With Boltzmann equation in r2SCAN+rVV10, we obtain for ordered CuAlTe1.5Se0.5 in C2, no. 5 a fraction of the phonon thermal conductivity carried by interband tunneling at 300 K (r2SCAN BTE) of 0.78 %, a κ_L anisotropy (max/min) at 300 K from the r²SCAN phonon BTE of 1.08, a minimum over directions of the lattice thermal conductivity κ_l at 300 K from r2SCAN Boltzmann transport of 8.04 W/mK, a r2SCAN BTE mode-averaged phonon linewidth normalized by frequency at 300 K of 1.33 % and a mean phonon thermal conductivity κ_ph at 300 K calculated using r2SCAN with van der Waals corrections of 8.4 W/mK.